Calculated properties

We ran SevenNet-l3i5 (machine-learned potential) on PtNiTa (C2/m) (2/2 superlattice) and found that its shear modulus (Hill average) is 47.47 GPa, its Young's modulus (Hill average) is 132.8 GPa, its Poisson's ratio (Hill average) is 0.398, its longitudinal speed of sound in a polycrystal is 4.165 km/s, its transverse speed of sound in a polycrystal is 1.713 km/s and its elastic Debye temperature is 234.7 K. We ran MACE-MPA-0 (machine-learned potential) on GaAlCr₅Mo (P4̄m2) (2/2 superlattice) and found that its shear modulus (Hill average) is 104.5 GPa, its Young's modulus (Hill average) is 263.2 GPa, its elastic constant C11 is 347.7 GPa, its elastic constant C12 is 84.73 GPa, its elastic constant C13 is 97.91 GPa and its elastic constant C33 is 382.8 GPa. We ran PET-OMat-S+D3(BJ) (machine-learned potential) on GaAlBeTe₄ (I4̄) (1/1 superlattice) and found that its shear modulus (Hill average) is 26.33 GPa, its Young's modulus (Hill average) is 64.55 GPa, its elastic constant C11 is 63.35 GPa, its elastic constant C12 is 30.56 GPa, its elastic constant C13 is 27.19 GPa and its elastic constant C33 is 57.46 GPa. We ran PET-OMat-S (machine-learned potential) on PbBa₈GeP₂ (P4/mmm) (1/1 superlattice) and found that its shear modulus (Hill average) is 7.29 GPa, its Young's modulus (Hill average) is 19.73 GPa, its elastic constant C11 is 31.47 GPa, its elastic constant C12 is 24.50 GPa, its elastic constant C13 is 10.80 GPa and its elastic constant C33 is 47.23 GPa. We ran PET-OMat-S (machine-learned potential) on SnCr₆Ge (P3̄m1) (2/2 superlattice) and found that its shear modulus (Hill average) is 66.55 GPa, its Young's modulus (Hill average) is 176.2 GPa, its Poisson's ratio (Hill average) is 0.324, its longitudinal speed of sound in a polycrystal is 5.697 km/s, its transverse speed of sound in a polycrystal is 2.907 km/s and its elastic Debye temperature is 409.6 K. We ran PET-OMAD-S (machine-learned potential) on MoWB (P4/nbm) (2 + 2 superlattice) and found that its shear modulus (Hill average) is 149.2 GPa, its Young's modulus (Hill average) is 382.9 GPa, its Poisson's ratio (Hill average) is 0.283, its longitudinal speed of sound in a polycrystal is 6.082 km/s, its transverse speed of sound in a polycrystal is 3.343 km/s and its elastic Debye temperature is 483.9 K. We ran SevenNet-l3i5 (machine-learned potential) on Mg2YLuAu4Zn4 (P2/m) (1 + 1 superlattice) and found that its shear modulus (Hill average) is 17.30 GPa, its Young's modulus (Hill average) is 48.45 GPa, its Poisson's ratio (Hill average) is 0.401, its longitudinal speed of sound in a polycrystal is 3.280 km/s, its transverse speed of sound in a polycrystal is 1.336 km/s and its elastic Debye temperature is 167.4 K. When In₃Al₃Os₂Hf₄ (P3̄m1) (2/2 superlattice) is calculated with PET-OMAD-S (machine-learned potential), the shear modulus (Hill average) is 69.51 GPa, the Young's modulus (Hill average) is 179.2 GPa, the Poisson's ratio (Hill average) is 0.289, the longitudinal speed of sound in a polycrystal is 4.487 km/s, the transverse speed of sound in a polycrystal is 2.445 km/s and the elastic Debye temperature is 309.3 K. When Ti6NiPt (F4132) (2 + 2 superlattice) is calculated with EAM (force field), the shear modulus (Hill average) is 28.71 GPa, the Young's modulus (Hill average) is 79.71 GPa, the Poisson's ratio (Hill average) is 0.388, the longitudinal speed of sound in a polycrystal is 4.830 km/s, the transverse speed of sound in a polycrystal is 2.064 km/s and the elastic Debye temperature is 271.9 K. We ran PET-MAD-S 1.6 (machine-learned potential) on PtV₂Nb₂ (P2/m) (1/1 superlattice) and found that its shear modulus (Hill average) is 57.31 GPa, its Young's modulus (Hill average) is 154.4 GPa, its Poisson's ratio (Hill average) is 0.347, its longitudinal speed of sound in a polycrystal is 4.876 km/s, its transverse speed of sound in a polycrystal is 2.362 km/s and its elastic Debye temperature is 316.2 K. When InHf₂Mg (P4/mmm) is calculated with PET-OMAD-S (machine-learned potential), the shear modulus (Hill average) is 39.48 GPa, the Young's modulus (Hill average) is 102.3 GPa, the elastic constant C11 is 111.5 GPa, the elastic constant C12 is 69.40 GPa, the elastic constant C13 is 68.21 GPa and the elastic constant C33 is 118.6 GPa. We ran PET-OMat-S (machine-learned potential) on Nb2NiPtGe2 (Pmc21) (1 + 1 superlattice) and found that its shear modulus (Hill average) is 80.26 GPa, its Young's modulus (Hill average) is 211.5 GPa, its highest zone-centre vibration of the computed cell is 272.4 cm⁻¹, its Poisson's ratio (Hill average) is 0.317, its longitudinal speed of sound in a polycrystal is 5.340 km/s and its transverse speed of sound in a polycrystal is 2.762 km/s.